Computed values

Q: What does r2SCAN+D3(BJ) give for LaPb3 (Pm-3m) (at 2 GPa)?
A: The density of states within about 0.2 eV of the Fermi level is 0.617 states/eV per atom.

Task: estimate the GGA-PBEsol result for ZrTa2C3 (P-3m1).
Answer: density of states within about 0.2 eV of the Fermi level 0.285 states/eV per atom

Q: What does LDA give for TiCuIrAl (F-43m)?
A: The density of states within about 0.2 eV of the Fermi level is 0.826 states/eV per atom and the mean Fermi velocity is 2.745 10⁵ m/s.

Task: estimate the GGA-PBE result for AuAgIn (F-43m).
Answer: density of states within about 0.2 eV of the Fermi level 0.400 states/eV per atom and mean Fermi velocity 10.94 10⁵ m/s

Task: estimate the GGA-PBE result for Hf2Pd (I4/mmm) ((001) biaxial strain, ε = +0.5%).
Answer: density of states within about 0.2 eV of the Fermi level 0.613 states/eV per atom, mean Fermi velocity 4.747 10⁵ m/s, energy relative to the unstrained cell 0.477 meV/atom and mean in-plane stress, positive in tension 0.856 GPa

Task: estimate the LDA result for W2VN3 (P-6m2).
Answer: density of states within about 0.2 eV of the Fermi level 0.472 states/eV per atom

Task: estimate the GGA-PBEsol result for B1 lanthanum phosphide.
Answer: density of states within about 0.2 eV of the Fermi level 0.112 states/eV per atom

Q: What does GGA-PBEsol give for CdSnSe2 (P-4m2) (on the lattice of CdZnSe2) (remark: doubtful)?
A: The density of states within about 0.2 eV of the Fermi level is 0.286 states/eV per atom.

Q: What does r²SCAN give for Pt2Al3 (P-3m1) (+0.5% uniaxial strain along [0001])?
A: The density of states within about 0.2 eV of the Fermi level is 0.162 states/eV per atom, the Drude plasma energy (mean over directions) is 5.523 eV, the Drude plasma energy (in the basal plane) is 6.028 eV, the Drude plasma energy (along c) is 4.341 eV, the resistivity times mean free path, ρλ (mean over directions) is 17.42 10⁻¹⁶ Ω m² and the resistivity times mean free path, ρλ (in the basal plane) is 14.60 10⁻¹⁶ Ω m².

Task: estimate the LDA result for Nb2ZrC3 (P-3m1).
Answer: density of states within about 0.2 eV of the Fermi level 0.309 states/eV per atom

Q: What does r2SCAN+D3(BJ)-ATM give for SrGe2 (P6/mmm)?
A: The density of states within about 0.2 eV of the Fermi level is 0.422 states/eV per atom and the mean Fermi velocity is 7.302 10⁵ m/s.

Q: What does PW91 give for inverse perovskite Ca3SnN?
A: The density of states within about 0.2 eV of the Fermi level is 0.723 states/eV per atom.

Q: What does RPBE give for L12 Ag3Au (Pm-3m) (on the lattice of Ag3In) (remark: doubtful)?
A: The density of states within about 0.2 eV of the Fermi level is 0.319 states/eV per atom.

Q: What does GGA-PBEsol give for B2 CoGa (same cell size and shape as CoAl)?
A: The density of states within about 0.2 eV of the Fermi level is 0.576 states/eV per atom, the mean Fermi velocity is 2.683 10⁵ m/s, the largest spin moment on one atom is 0.000 μB, the Drude plasma energy (mean over directions) is 4.308 eV and the resistivity times mean free path, ρλ (mean over directions) is 13.66 10⁻¹⁶ Ω m².

Task: estimate the LDA result for hexagonal close-packed ruthenium metal (at p = 9 GPa).
Answer: density of states within about 0.2 eV of the Fermi level 0.716 states/eV per atom and mean Fermi velocity 7.456 10⁵ m/s

Q: What does LDA give for γ-TiAl (P4/mmm) (at 2 GPa)?
A: The density of states within about 0.2 eV of the Fermi level is 0.893 states/eV per atom and the mean Fermi velocity is 3.722 10⁵ m/s.

Q: What does GGA-PBE give for C15 YRh2?
A: The density of states within about 0.2 eV of the Fermi level is 0.598 states/eV per atom.

Q: What does LDA give for ruthenium aluminide (RuAl) (P-6m2)?
A: The density of states within about 0.2 eV of the Fermi level is 0.532 states/eV per atom and the mean Fermi velocity is 6.232 10⁵ m/s.

Q: What does LDA give for half-Heusler MgPtSb?
A: The density of states within about 0.2 eV of the Fermi level is 0.407 states/eV per atom and the mean Fermi velocity is 8.119 10⁵ m/s.

Task: estimate the GGA-PBEsol result for rock-salt ScSe (Fm-3m) (+0.75% uniaxial strain along [110]).
Answer: density of states within about 0.2 eV of the Fermi level 0.591 states/eV per atom, mean Fermi velocity 6.652 10⁵ m/s, Drude plasma energy (mean over directions) 6.077 eV, resistivity times mean free path, ρλ (mean over directions) 9.423 10⁻¹⁶ Ω m², energy relative to the unstrained cell 0.297 meV/atom and uniaxial stress, positive in tension 0.626 GPa

Task: estimate the rev-vdW-DF2 result for AlB2-type NbB2 (P6/mmm) (+1% uniaxial strain along [0001], other dimensions held).
Answer: density of states within about 0.2 eV of the Fermi level 0.356 states/eV per atom, mean Fermi velocity 8.080 10⁵ m/s, energy relative to the unstrained cell 1.275 meV/atom and uniaxial stress, positive in tension 4.108 GPa

Task: estimate the r²SCAN result for Ti2CuAl (P4/mmm).
Answer: density of states within about 0.2 eV of the Fermi level 0.849 states/eV per atom, mean Fermi velocity 2.724 10⁵ m/s, shear modulus (Hill average) 59.34 GPa, Young's modulus (Hill average) 154.5 GPa, elastic constant C11 172.1 GPa and elastic constant C12 100.3 GPa

Task: estimate the GGA-PBEsol result for YB2 (P6/mmm) (on the lattice of LuB2).
Answer: density of states within about 0.2 eV of the Fermi level 0.349 states/eV per atom, mean Fermi velocity 5.558 10⁵ m/s, Drude plasma energy (mean over directions) 5.367 eV, Drude plasma energy (in the basal plane) 5.619 eV, Drude plasma energy (along c) 4.825 eV and resistivity times mean free path, ρλ (mean over directions) 10.94 10⁻¹⁶ Ω m²

Q: What does r²SCAN give for NiAs-type scandium monotelluride (P63/mmc)?
A: The density of states within about 0.2 eV of the Fermi level is 0.745 states/eV per atom, the mean Fermi velocity is 3.017 10⁵ m/s, the shear modulus (Hill average) is 37.56 GPa, the Young's modulus (Hill average) is 94.99 GPa, the elastic constant C11 is 97.58 GPa and the elastic constant C12 is 35.24 GPa.